Calculated properties

With DFT-LDA, we obtain for Fe4NbTi (P6_3mc) a D(E) averaged from about 0.4 eV below to about 0.4 eV above EF of 1.343 states/eV per atom, a near-EF spin polarization of -2.16 % and a maximum local spin moment of 0.400 Bohr magnetons.

Calculations on the point defect V(Ge)^{0} in GeSi5 (I-4m2) (30-atom simulation cell, Ge-rich chemical potentials) with RPBE (remark: doubtful: it includes the strain energy of another functional's geometry) yield a formation energy of 2.98 eV.

With optB88-vdW, we obtain for Ca2CdC3N6 (C2/m) (remark: doubtful: it includes the strain energy of another functional's geometry) a ΔHf of -0.72 eV per atom.

Calculations on the (110) surface of MoGeSi (I4mm) (7.0 Å film) with PET-OMat-S (machine-learned potential) yield a surface energy per unit area of 1.70 J/m2.

Calculations on the point defect V(Pt)^{0} in Pt3PdTi4Ge4 (P-43m) (24-atom cell, μi = μi(pure element)) with SevenNet-l3i5 (machine-learned potential) yield a formation energy of 2.58 eV.

Calculations on the point defect V(Cd)^{0} (next to 4 S) in ordered CdS0.75Se0.25 (Pmm2) (supercell of 32 atoms) with r2SCAN+D4 (remark: doubtful: the moment doesn't fit the electron count, so bands are partly filled on this k-mesh) yield a net spin magnetization integrated over the cell of 0.889 Bohr magnetons and a maximum local spin moment of 0.144 Bohr magnetons.

Calculations on CdGeN2 (R3m) with SevenNet-l3i5 (machine-learned potential) yield a ΔHf of 0.30 eV per atom.

Calculations on a (010)-oriented MoVGe4 surface (P2_1/m) (5.2 Å thick layer) with DFT (PBEsol) (remark: doubtful: it includes the strain energy of another functional's geometry) yield a surface energy per unit area of 1.87 J/m2.

With HSE06@PBE, we obtain for ordered Cd0.5Zn0.5Te (R3m) a calculated largest Eg near the Fermi energy of 1.322 eV and a calculated E_LUMO − E_HOMO of 1.322 eV.

With DFT (PBE), we obtain for a free-standing 2D crystal of Ga2In4Se3S3 an E_vac − E_CBM of 4.54 eV.

Calculations on a (0001)-oriented hexagonal GeO2 surface (9.5 Å thick layer) with rigid-ion Morse (force field) yield a surface energy per unit area of 1.22 J/m2.

With PBEsol+D3, we obtain for a (0001)-oriented corundum-type In2O3 surface (9.7 Å thick layer) a surface energy per unit area of 1.45 J/m2.